{"formula": "hydrogen interstitial (H_i) in a-In-Ga-Mg-O with In:Ga:Mg = 1:1:1", "case": "+1 charge state, Ga–OH–Mg hydroxyl, d(Ga–O) = 1.83 Å, d(Mg–O) = 1.96 Å, d(H···O) = 1.67 Å to the next O", "xc": "r2SCAN", "remark": "a learned potential made the glass; this method's wavenumbers just missed their lab check", "O-H stretching frequency in the harmonic approximation [cm⁻¹]": 3391, "O-H bond length [Å]": 0.979, "Bader atomic charge of H [e]": 0.64}
{"formula": "H interstitial in an amorphous In-Sb mixed oxide (In:Sb = 5:1 by moles of metal)", "case": "q = -1, O–H group with O–In = 2.06, 2.15 Å and H···O = 1.7 Å to the next O", "xc": "r2SCAN", "remark": "a learned potential made the glass; this method's wavenumbers just missed their lab check", "O-H stretching frequency in the harmonic approximation [cm⁻¹]": 3180, "O-H bond length [Å]": 0.990, "Bader atomic charge of H [e]": 0.62}